bare amorphous InGaZnO₄ substrate, Cl atom (bonded to Al, and to Zn of the surface) of intact adsorbed AlMe2Cl, coverage 0.86 × 10¹⁴ cm⁻²
functional: PBEsol ΔSCF on r²SCAN+rVV10 geometries
remark: not checked against measurements; one small patch, and a learned potential made the glass; at best metastable, as a reacted form is lower
core-level Cl 2p3/2 binding-energy shift (relative to Cl bonded to Al in gaseous AlMe2Cl): -0.25 eV

Si substituting for Sc at the coincidence interface of Al₃Sc(111) with Ti-terminated TiN(111), Γ = 1/0.87 atoms/nm², 1:4 interface supercell, twisted by 0°, TiN lattice strained -3.4% and -3.4%
functional: RPBE
remark: the same calculation in r2SCAN missed its lab check; an idealized interface, with no sites tried inside the TiN; the conductor would break within itself first
Rice-Wang change in the work of separation per solute atom (negative if embrittling) (solute on the Al3Sc fracture surface): 0.89 eV

amorphous oxide of In and Zn in the atomic ratio 1:2, Zn atom (bonded to 4 O at 1.92 to 2.11 Å) (the lower in coupling of 2 such), undefected host, quenched structure no. 1
functional: LAK on r²SCAN geometries
remark: such values missed their lab check; a learned potential made the glass; the sign means little, as η is near 1
quadrupole coupling C_Q of ⁶⁷Zn: -20.9 MHz

gas-phase reaction AlH(NMe2)2 → Al(NMe2)2 + H
functional: ωB97M(2)//PBE0-D3(BJ)
remark: not checked against measurements
bond dissociation enthalpy at 298 K: 365.5 kJ/mol

transition state of the gas-phase reaction Si(CH3)3(N(CH3)2) + Si(OH)2(OSiH3)2 → Si(CH3)3(OSi(OH)(OSiH3)2) + HN(CH3)2, singlet path; second reactant: a molecular model of a geminal silanol; surface modeled: silica
functional: ωB97X-D3(BJ)
Si-N distance (breaking bond): 1.90 Å
Si-N Mayer bond order (breaking bond): 0.75
H-O distance (breaking bond): 1.69 Å
H-O Mayer bond order (breaking bond): 0.11
Si-O distance (forming bond): 2.34 Å
Si-O Mayer bond order (forming bond): 0.28

gas-phase reaction AlCl2(NiPr2) → AlCl2 + NiPr2
functional: CCSD(T)//PBE0-D3(BJ)
remark: not checked against measurements
bond dissociation enthalpy at 298 K: 387.0 kJ/mol

amorphous In-Ga-Zn oxide (In:Ga:Zn = 2:1:1), O atom (bonded to 3 In and 1 Zn at 1.93 to 2.49 Å), defect-free, quenched sample 2
functional: r²SCAN with semicore states
remark: such values missed their lab check; a learned potential made the glass
quadrupole coupling C_Q of ¹⁷O: 1.74 MHz

the reaction CCHNCC* → CCHNC* + C* on Ni(111)
functional: rev-vdW-DF2
remark: not checked against measurements
reaction energy (each species adsorbed separately): 0.31 eV

Si₀.₅Ge₀.₅(100)-(2×1):H with one H per dimer atom, surface Si atom (bonded to 2 Si and Ge, and to O of the adsorbate; 1.4 Å below the adsorbate-free surface's top heavy atom) beside reacted O2 (inserted into a surface Si-Si bond), coverage 0.82 × 10¹⁴ cm⁻²
functional: HSE06 ΔSCF on r²SCAN+rVV10 geometries
remark: one random arrangement of the alloy; other products may be lower
core-level Si 2p3/2 binding energy (from the vacuum level of the adsorbate-free surface, calibrated to one measured line): 104.78 eV
core-level Si 2p3/2 binding-energy shift (relative to the substrate's own line): 0.78 eV

Si₂Ge≡Ge• centre near the SiO₂/relaxed Si₀.₅Ge₀.₅(001) interface, 0.9 Å into the Si0.5Ge0.5 from interface 1, total charge 0, reaction: Ge• + H2 → Ge-H + H
functional: HSE06 hybrid DFT
remark: one path at one site in one model; the released atom ends up bonded, not free; this method missed its lab check
energy of the initial state relative to the neutral dangling bond alone and H2 in the gas: 0.05 eV
energy of the transition state relative to the neutral dangling bond alone and H2 in the gas: 1.45 eV
energy of the final state relative to the neutral dangling bond alone and H2 in the gas: 0.22 eV
reaction energy from separated reactants to separated products: 1.27 eV

N_O in a-Ga₂O₃, 3-fold O site, pre-defect bonds to Ga of 1.86/1.90/1.92 Å
functional: DD-PBE0
remark: a learned potential made the glass; not checked against measurements, and a related check on crystals missed; a single hole may be bound too weakly; one site in one model
transition level below conduction band (+1/0): 1.89 eV
transition level below conduction band (0/-1): 2.05 eV
transition level above valence band (+1/0): 2.68 eV
transition level above valence band (0/-1): 2.52 eV

orthorhombic HfO₂(100)/amorphous SiO₂ stack, O atom (bonded to 1 Si at 1.66 Å and 2 Hf at 2.06 to 2.32 Å; 2.9 Å from the defect's centre; 0.2 Å into the amorphous SiO2 from the interface) at interstitial O (charge -2; 0.6 Å into the amorphous SiO2 from the interface) in a stack
functional: PBEsol ΔSCF on HSE06 geometries
remark: atoms' shifts narrowly missed their lab check; one small model of the interface
core-level O 1s binding-energy shift (relative to the same atom without the defect): -0.49 eV
initial-state part of the O 1s shift (relative to the same atom without the defect): -0.51 eV
final-state (screening) part of the O 1s shift (relative to the same atom without the defect): 0.02 eV

the gas-phase dissociative electron attachment e⁻ + MoClBr2 → MoBr2 + Cl⁻
functional: PBE0-D3(BJ)//ωB97X-D3(BJ)
remark: not checked against measurements
thermochemical threshold energy at 0 K: 0.40 eV

reaction between adsorbed cyclo[C(C(C)(CH))CCC(CH₃)(O)CHCH] and adsorbed O that yields adsorbed cyclo[C(C(C)₂)CCC(CH₃)(O)CHCH] and OH on Ru(101̄1)
functional: optB88-vdW//rev-vdW-DF2
remark: the same calculation in rev-vdW-DF2 missed its lab check
activation barrier from the separately adsorbed reactants: 1.92 eV

SiBrCl₃(ads) → SiBrCl₂(ads) + Cl(ads) on Si-terminated tetragonal WSi₂(112)
functional: RPBE//rev-vdW-DF2
remark: a lower path, on which other bonds change too, may exist
energy of the transition state relative to the gas-phase reactant: 1.10 eV

Ca-Zr co-doped wurtzite GaN with 16.7% Ca and 16.7% Zr on the cation sites, cell and ions relaxed to zero stress, one Ga₃₂Ca₈Zr₈N₄₈ SQS cell, single ferroelectric domain
functional: DFT (PBEsol)
remark: not checked against measurements
piezoelectric constant e33: 1.48 C/m²
piezoelectric constant e31: -0.59 C/m²
piezoelectric constant e15: -0.30 C/m²
piezoelectric constant e31,f of a clamped film: -1.37 C/m²

gas-phase reaction ScCl3(PH3) → ScCl3 + PH3
functional: a collision-limit estimate on ωB97M-V//PBE0-D3(BJ)
remark: not checked against measurements
log10 of an upper bound on the high-pressure rate constant in s⁻¹ (200 °C): 7.6
log10 of an upper bound on the high-pressure rate constant in s⁻¹ (300 °C): 9.3
log10 of an upper bound on the high-pressure rate constant in s⁻¹ (400 °C): 10.4

hydroxyl-covered monoclinic HfO₂(1̄11) with OH densities of 2.3 nm⁻² (terminal) and 2.3 nm⁻² (bridging), surface O atom (bonded to H and 2 Hf; 0.3 Å below the adsorbate-free surface's top heavy atom) beside intact adsorbed NMe3, coverage 0.76 × 10¹⁴ cm⁻²
functional: r²SCAN on r²SCAN+rVV10 geometries
Bader charge of O (ground state): -1.29 e
Bader charge of O (with the core hole, counting its charge): -1.00 e

wurtzite AlN alloyed with La at 8.33% of the cation sites, (0001) thin film, +1% epitaxial strain, one Al₄₄La₄N₄₈ SQS supercell, lowest unconstrained path found for ferroelectric switching of 48 f.u.
functional: r²SCAN+rVV10
remark: not checked against measurements
switching barrier: 58.0 meV per formula unit

amorphous mixed oxide of indium, gallium and zinc in the atomic proportions 1:3:2, O atom (neighbours Ga at 1.83 Å (which has 4 O), Zn at 1.89 Å (4 O), Zn at 1.91 Å (4 O); 2.87 Å from the defect) at an O vacancy (charge +1; the missing O was bonded to 2 Ga and 2 Zn; nearest metals Zn at 1.4 Å, Ga at 1.8 Å, Zn at 2.3 Å, Ga at 2.3 Å and Ga at 3.4 Å)
functional: HSE06 on r²SCAN geometries
remark: not checked against measurements; a learned potential made the glass; this form is never the stable one in HSE06
isotropic ¹⁷O hyperfine coupling: -36.3 MHz
principal ¹⁷O hyperfine value (smallest in size): -24.2 MHz
principal ¹⁷O hyperfine value (middle in size): -24.3 MHz
principal ¹⁷O hyperfine value (largest in size): -60.4 MHz

diamond-cubic Ge (Fd-3m), Mo on Ge's site, neutral, 2 unpaired electrons, 1e20 defects/cm³
functional: HSE06 (partly with r²SCAN force constants) + T-matrix and Boltzmann transport
remark: the same calculation in r2SCAN missed its lab check; leaves out scattering by the defect's spin or reorientation; from a small supercell, whose images affect the defect strongly
mean phonon-defect scattering rate from the mass change alone (0.5 THz): 0.0011 ns⁻¹
mean phonon-defect scattering rate from the mass change alone (1 THz): 0.021 ns⁻¹
mean phonon-defect scattering rate from the mass change alone (1.5 THz): 0.16 ns⁻¹
mean phonon-defect scattering rate from the mass change alone (2 THz): 1.5 ns⁻¹
mean phonon-defect scattering rate from the mass change alone (3 THz): 2.8 ns⁻¹
mean phonon-defect scattering rate from the mass change alone (4 THz): 1.3 ns⁻¹

a free-standing (101) film of 6 cation layers cut from tetragonal (P42/nmc) HfO2, indexed on a 3.6 × 3.6 × 5.2 Å cell, bare, doped with 2 La for Hf and 1 O vacancy per 45 Å² cell, dopants in the second cation layer
functional: PBEsol on r²SCAN+rVV10 geometries
remark: the same calculation in r2SCAN+rVV10 missed its lab check; the doped film is only metastable; includes the doped film's leaving its phase with the dopants in the middle
segregation energy from the film's middle (negative if favorable): 0.114 eV per La

AlCu₃ (Pmmn, no. 59), hop of a host Cu atom into an adjacent Cu vacancy, Cu(4e) → equivalent site, d = 2.56 Å, Δx/a = 0, Δy/b = 0.5, Δz/c = 0, lattice parameters a < b
functional: RPBE
remark: not checked against measurements
energy barrier: 0.59 eV

self-supporting (101)-cut sheet of tetragonal anatase (I41/amd) TiO₂ made up of 4 layers of cations, unpassivated
functional: r²SCAN+rVV10
remark: not checked against measurements; these methods wrongly put other TiO2 phases below rutile
energy relative to the bulk rutile (P42/mnm) phase: 250.4 meV per cation
energy of the crystal that it was cut from relative to the bulk rutile (P42/mnm) phase: -4.3 meV per cation